[r2SCAN] a-InGaZnO₄ obtained at a quenching rate of 3 K ps⁻¹, O atom (bonded to 1 In, 1 Ga and 2 Zn; 2.96 Å from the defect) at an O vacancy holding one H (charge -1; as H on metal; the missing O was bonded to 2 Ga and 1 Zn; nearest metals Ga at 1.6 Å, Zn at 1.7 Å, Ga at 2.1 Å, Ga at 3.1 Å and Zn at 3.5 Å) (remark: such values missed their lab check; a learned potential made the glass; it may ionize in a larger cell; metals trap two of the electrons, and in HSE06 such forms are almost never as stable as charge +1; the sign means little, as η is near 1): ¹⁷O C_Q = 2.11 MHz, asymmetry η_Q of the quadrupole coupling tensor = 0.90